Computed values

compound & case & theory & remark & ¹⁷O quadrupolar coupling constant C_Q [MHz] \\
\hline
amorphous InGaZnO₄ generated with a cooling rate of 270 K/ps & O atom (bonded to 1 In and 2 Ga; 3.64 Å from the defect) at interstitial H (charge -1; as a hydroxyl; nearest metals Ga at 2.2 Å, Ga at 2.3 Å, Ga at 2.6 Å, Zn at 2.7 Å and Ga at 2.8 Å) & HSE06 on r²SCAN geometries & such values missed their lab check; a learned potential made the glass; metals trap two of the electrons, and in HSE06 such forms are almost never as stable as charge +1; includes a lasting rearrangement of the glass & 5.55 \\
amorphous In-Ga-Zn oxide (In:Ga:Zn = 4:1:1) & O atom (bonded to 4 In; 2.81 Å from the defect) at interstitial H (charge -1; as H on metal; nearest metals In at 1.9 Å, In at 2.0 Å, Ga at 2.8 Å, In at 3.0 Å and In at 3.1 Å) & HSE06 on r²SCAN geometries & such values missed their lab check; a learned potential made the glass; usually not the lowest form at this charge & 2.36 \\